Calculated properties

Task: estimate the HISS result for interstitially incorporated O close to where the SiO2 film meets the 4H-SiC(11-20) substrate (3.5 Å into amorphous SiO2 from interface 1, bonded to 1 O + 1 Si at charge +1 and to 2 Si at charge -2) (remark: one site in one model; a metastable level in HSE06; the defect moves or rebonds away from this site; not converged with the cell's size; its depth differs with its charge; the same calculation in HSE06 missed its lab check).
Answer: Et − Ev (-1/-2), 4H-SiC 0.92 eV